First-principles data

According to HSE06 ΔSCF on r2SCAN geometries, an In atom (with a share of the trapped electrons; neighbours O at 2.26, 2.41, 2.52 and 2.54 Å; nearest metal In at 3.18 Å; 2.66 Å from the defect) at interstitial H (charge -1; as a hydroxyl; nearest metals Zn at 2.6 Å, In at 2.7 Å, In at 2.7 Å, In at 2.7 Å and In at 2.9 Å) in amorphous InGaZnO4 (cooled at 270 K/ps) (remark: not checked against measurements; a learned potential made the glass; it may ionize in a larger cell; metals trap two of the electrons, and in HSE06 such forms are almost never as stable as charge +1; without the cell's charged background, about 0.2 eV higher per unit of positive charge) has an In 3d BE shift vs. mean In BE of the defect-free film of -1.00 eV.